Computed values

RPBE//rev-vdW-DF2 gives the reaction Al(CH3CH(CH2)CH3)2(CH3O)* → Al(CH3CH(CH2)CH3)(CH3O)* + CH3CH(CH2)CH3* on Al-terminated D023-ZrAl3(110) (remark: this method puts whole depositions too far uphill) a surface reaction energy ΔE, each adsorbate in its own cell of -0.49 eV.

r2SCAN+rVV10//rev-vdW-DF2 predicts that the reaction HfCp2(NH)* → HfCp2* + NH* on Hf/N-terminated HfN(100) (remark: this method puts whole depositions too far uphill; an adsorbate's ring lies on the surface, and has nearly left its metal) has a surface reaction energy ΔE, each adsorbate in its own cell of 1.57 eV.

RPBE//rev-vdW-DF2 predicts that the reaction CH2CC* → CHCC* + H* on Al/Cu-terminated θ-CuAl2(101) (remark: not checked against measurements; the surface itself rearranges) has a surface reaction energy ΔE, each adsorbate in its own cell of 0.40 eV.

rev-vdW-DF2 gives the reaction CH3CH2OH* → CH3CH2O* + H* on Ru(0001) precovered with 1.9 chd per nm² (1.59 nm² cell, chd: 1,3-cyclohexadiene) (remark: not checked against measurements) a surface reaction energy ΔE, each adsorbate in its own cell of -0.69 eV.

rev-vdW-DF2 gives dissociation of adsorbed cyclo[CH2CH2CH2CH2CH2CH2] into cyclo[CH2CH2CH2CH2CH2CH]* and H* on Rh(100) (remark: not checked against measurements) a surface reaction energy ΔE, each adsorbate in its own cell of -0.06 eV.

PBE0-D3(BJ) on r2SCAN+rVV10 geometries predicts that the reaction Si-O + H2 → Si-H + H-O of one molecule with one Si-O bond in densified vitreous SiO2 (for cleavage of one 1.65 Å bond selected for a low transition-state energy, where the attacked Si has 4 O neighbors and the departing O has 2 Si neighbors, with an Si–O–Si angle of 123°) (remark: the same calculation in r2SCAN+rVV10 missed its lab check on reaction energies; the glass is a bond-switching model) has a ΔEr with respect to the isolated gas molecule and the empty glass host (exothermic if < 0) of 0.13 eV.

r2SCAN on r2SCAN+rVV10 geometries gives the reaction Si-Si + CH3OH → Si-OCH3 + H-Si of one molecule with one Si-Si bond in a-Si:H (10% H, H12Si108 cell) (averaged over 3 representative bonds) (remark: the same calculation in r2SCAN+rVV10 missed its lab check on reaction energies; a learned potential made the glass; some cells of the glass have a lower form; many such bonds gave no path; at some sites the attacked bond doesn't fully break; at some sites the search may have missed a lower form) a ΔEr with respect to the isolated gas molecule and the empty glass host (exothermic if < 0) of 1.98 eV.

RPBE//r2SCAN+rVV10 gives the etch step (*Ge)(*GeH)2Ge• + Cl2(g) → (*Ge)(*GeH)2GeCl + Cl(g) (the dangling bond taking Cl from Cl2) on Ge(110) with a single hydrogen atom chemisorbed on each first-layer germanium atom (1.36 nm² surface cell) (remark: not checked against measurements; other bonds change too; without the halogen atom's spin-orbit coupling) a relative energy of the separated products (separated reactants = 0) of -0.74 eV and a ΔE (separated reactants → adsorbed products) of -2.13 eV.